DFT results

- LaLiMgPd₂ (I4̄m2), under uniaxial strain of +1.6% in the [100] direction: r2SCAN+SOC density of states within about 0.2 eV of the Fermi level 0.460 states/eV per atom, energy relative to the unstrained cell 1.017 meV/atom, uniaxial stress, positive in tension 1.010 GPa